crystal, space group, case, method, remark, result
gas-phase dissociation SnH3(tBu) → SnH3 + tBu, -, -, ωB97M-V//ωB97X-D3(BJ), not checked against measurements, bond dissociation energy at 0 K 2.48 eV
"dried a-SiO₂ with strained, exposed Si atoms and 1.4 free OH groups per nm²", -, "C atom (bonded to 3 H and N; C-N 1.45 Å; one of 3 alike) of intact adsorbed Hf(NEtMe)4, areal coverage of 0.69 per square nanometer", r2SCAN on r2SCAN+rVV10 geometries, "one small patch, and a learned potential made the glass; the surface is metastable, as it has a lower form; at best metastable, as a reacted form is lower", "Bader charge of C (ground state) 0.37 e; Bader charge of C (with the core hole, counting its charge) -0.76 e; adsorbate's gain of Bader electrons with the core hole (which overstates the charge transfer) 0.11; range of the initial-state C 1s shifts over the like atoms (highest less lowest) 0.17 eV"
reaction GeClBr(g) + e⁻ → GeBr(g) + Cl⁻(g), -, -, CCSD(T)//ωB97X-D3(BJ), not checked against measurements, thermochemical threshold energy at 0 K 0.45 eV
splitting of the Si–Si bond of the SiGe model cluster Si(GeH₃)(SiH₃)(OH)-SiH₃ in water with HF₂⁻ as the etching species, -, "plus 3 explicit H2O, etchant conc. 1 M, proceeding associatively", ωB97M-V/SMD//B3LYP-D4, "this method missed its lab check; the change with temperature is unreliable; rough, as its top isn't a saddle", "Gibbs energy barrier at 80 °C (largest rise from the reactants or any minimum reached first) 81.1 kJ/mol; log10 of the Eyring rate per bond in s⁻¹ (80 °C, 1 mol/L of etchant) 0.9"
uncovered (111) face of copper, -, "C atom (in CH3O; bonded to 3 H and O) of reacted Ge(OMe)4 (split into C3H9GeO3 (on Cu) and CH3O (on Cu)), areal coverage of 1.14 per square nanometer", PBEsol ΔSCF on r2SCAN+rVV10 geometries, not checked against measurements; other products may be lower, "core-level C 1s binding-energy shift (relative to C bonded to 3 H and O in gaseous Ge(OMe)4, after adding the adsorbate-free surface's work function) -1.47 eV"
acac* + HCOOH* → Hacac* + HCOO* on Ru(0001), -, "Hacac: acetylacetone (enol), acac: acetylacetonate", r2SCAN+rVV10//rev-vdW-DF2, not checked against measurements, reaction energy (each species adsorbed separately) -0.56 eV
amorphous Al₂O₃ bearing 7.2 OH groups per square nanometer, -, "F atom (bonded to Hf, and to Al of the surface) of intact adsorbed HfF4, areal coverage of 0.90 per square nanometer", r2SCAN ΔSCF on r2SCAN+rVV10 geometries, "its lab check passed, but had no case like this; one small patch, and a learned potential made the glass; the surface is metastable, as it has a lower form; a bond of the surface opens", "core-level F 1s binding energy (from the vacuum level of the adsorbate-free surface, calibrated to one measured line) 690.26 eV"
"C₂H₅* -> C₂H₄* + H* on IrSi(011) with Si termination, in the b < a < c setting", -, -, harmonic transition-state theory on RPBE//rev-vdW-DF2, -, "log10 of the forward rate constant in s⁻¹ (200 °C) -0.8; log10 of the forward rate constant in s⁻¹ (300 °C) 1.6; log10 of the forward rate constant in s⁻¹ (400 °C) 3.3; log10 of the backward rate constant in s⁻¹ (300 °C, per site at unit coverages) 7.9"
NiSi, Pnma, "B trapped at a vacancy of Ni, B next to 4 Si and 1 Ni, including the vacancy's formation, B taken from B2H6 with release of H2, removed Ni referred to the pure element", r2SCAN+rVV10 on rescaled r2SCAN geometries, not checked against measurements, solution energy (without zero-point energy) 3.10 eV; solution energy (with zero-point energy from r2SCAN) 2.76 eV
complex formed between Al(CH₃)₃ and SiH₃OH in the gas phase before they react to yield Al(OSiH₃)(CH₃)₂ and CH₄, -, "singlet; second reactant: a molecular model of a lone silanol, in its smallest model; surface modeled: silica", ωB97X-D3(BJ), -, H-C distance (bond that the reaction forms) 2.82 Å; H-C Mayer bond order (bond that the reaction forms) 0.00
amorphous Ta2O5 with 4.7 OH per nm², -, "full inhibitor layer of butanethiol (bound by BuSH + OH* → C4H9S* + H2O), 1.27 nm² cell, 3.1 molecules per nm²", r2SCAN+rVV10, one patch of a glass that a learned potential made; the full layer is unfavourable at 200 °C and 100 Pa; the slab has a lower form, highest occupied level of the slab (relative to vacuum) -5.35 eV; lowest unoccupied level of the slab (relative to vacuum) -3.27 eV
"loss of one H atom from adsorbed RuH₂(PF₃)₃ to the surface, forming RuH(PF₃)₃* and H*, on Al-terminated RuAl(100)", -, -, rev-vdW-DF2, this method missed its lab check, activation barrier from the adsorbed reactant 0.17 eV
SiH₃CH₂CHCH₂ adsorbate on Si-terminated RhSi(011) with the MnP structure (lattice axes b < a < c), -, -, optB88-vdW//rev-vdW-DF2, the same calculation in rev-vdW-DF2 missed its lab check, "adsorption energy (negative if bound) -1.11 eV; formation energy (against CH4(g), SiH4(g) and H2(g)) 1.89 eV"
β-Ga2O3, C2/m, "C on O's site next to interstitial H, charge 0, spin 1/2, on the O site with 3 Ga at a mean 1.91 Å, about Cs symmetry, nucleus: Ga with 3 O at 1.84 to 1.88 Å and 1 C at 1.91 Å, 1.91 Å from the atom with the most spin", DD-PBE0 on HSE06 geometries, this charge is never the stable one, quadrupole coupling eQVzz/h of ⁶⁹Ga -37.7 MHz; net spin on the atom (in its Voronoi cell) 0.003 electrons
the gas-phase reaction SeCl(NEt2) → SeCl + NEt2, -, -, a collision-limit estimate on CCSD(T)//PBE0-D3(BJ), not checked against measurements, log10 of an upper bound on the high-pressure rate constant in s⁻¹ (200 °C) -6.9; log10 of an upper bound on the high-pressure rate constant in s⁻¹ (300 °C) -2.4; log10 of an upper bound on the high-pressure rate constant in s⁻¹ (400 °C) 0.8
amorphous In-Ga-Zn-O (In:Ga:Zn = 3:1:1), -, "In atom (bonded to 6 O at 2.11 to 2.25 Å), no defects, quench #3", r2SCAN with semicore states, "such values missed their lab check, which had only other elements; a learned potential made the glass", quadrupole coupling C_Q of ¹¹⁵In -92 MHz
polar orthorhombic (Pca21) HfO2 with Ti on 12.5% of the cation sites, -, "(111) film at 0% biaxial strain, one quasi-random Hf28Ti4O64 cell", DFT (LDA), not checked against measurements, lattice constant a 5.159 Å; lattice constant b 4.933 Å; lattice constant c 4.966 Å
theta-NTa, #187, F_N, RPBE, not checked against measurements, relaxation volume 4.1 Å³; slope of the formation energy with tensile biaxial strain in the (001) plane -60 meV/%; slope of the formation energy with tensile strain under uniaxial stress along [100] -21 meV/%
amorphous indium zinc oxide with an atomic In:Zn ratio of 1:5, -, "O atom (bonded to 4 Zn; 3.44 Å from the defect) at interstitial H (charge -1; as H on metal; nearest metals Zn at 1.7 Å, Zn at 1.9 Å, Zn at 2.3 Å, Zn at 2.6 Å and Zn at 3.1 Å)", DFT-r2SCAN, "not checked against measurements; a learned potential made the glass; usually not the lowest form at this charge; without the cell's charged background, about 0.2 eV higher per unit of positive charge; with the core hole its sign may differ", initial-state O 1s binding-energy shift (relative to its element's mean in the defect-free film) 0.06 eV; initial-state O 1s binding-energy shift (relative to the same atom without the defect) -0.05 eV
wurtzite GaN, #186, "Oᵢ, neutral defects, 1 × 10²⁰ cm⁻³, 300 K, RTA", PBEsol (partly with r2SCAN force constants) + T-matrix and Boltzmann transport, "the same calculation in r2SCAN missed its lab check; rough, as an atom is too loosely held to be harmonic", phonon frequency (below which 50% of the heat is carried) 3.5 THz; phonon mean free path (below which 50% of the heat is carried) 140 nm
free pair of neutral helium and bismuth atoms, -, "lowest electronic state found, relative to the separated-atom limit", scalar-relativistic ωB97M-V, not checked against measurements, interaction energy (0.1 Å apart) 10045.0 eV; interaction energy (0.125 Å apart) 6830.6 eV; interaction energy (0.15 Å apart) 4853.7 eV; interaction energy (0.2 Å apart) 2709.9 eV; interaction energy (0.25 Å apart) 1686.6 eV; interaction energy (0.3 Å apart) 1125.1 eV
reaction Al(CH3CH(CH2)CH3)2(acac)* → Al(CH3CH(CH2)CH3)2* + acac* on Al-terminated θ-CuAl2(001), -, acac: acetylacetonate, harmonic transition-state theory on r2SCAN+rVV10//rev-vdW-DF2, the same calculation in rev-vdW-DF2 missed its lab check on barriers; the surface itself rearranges; DFT didn't follow the whole path, "log10 of the backward rate constant in s⁻¹ (300 °C, per site at unit coverages) 2.9"
additional H atom in a-Ti₆₀Ni₄₀, -, "in one cell, at the highest saddle of the easiest endless path, with nearby atoms Ni 1.63, Ni 1.65, Ti 1.93, Ti 2.22, Ti 2.32 Å away, without zero-point energy", DFT-r2SCAN, this method missed its lab check on diffusion barriers; for H in metallic glasses such barriers are mostly above the measured ones; a learned potential made the glass, "activation energy of permeation (per atom, from H2 gas) -0.09 eV; activation energy of diffusion 0.70 eV"
β-Ga2O3 (C2/m) with Ce on 2.5% of the Ga sites (9.5×10²⁰ cm⁻³), -, "periodic array of neutral dopants, site beside 6 O, at the undoped r2SCAN lattice, no spin-orbit coupling", DFT-r2SCAN, "not checked against measurements; dopant states pin the Fermi level, so the carrier count is an estimate", mean energy of the lowest majority-spin Ce f level in the conduction band (above the valence band edge) 3.58 eV; bottom of the lowest majority-spin Ce f level in the conduction band (above the valence band edge) 3.57 eV; top of the lowest majority-spin Ce f level in the conduction band (above the valence band edge) 3.58 eV; filling of the lowest majority-spin Ce f level in the conduction band 81 %; share on Ce of the lowest majority-spin Ce f level in the conduction band 97 %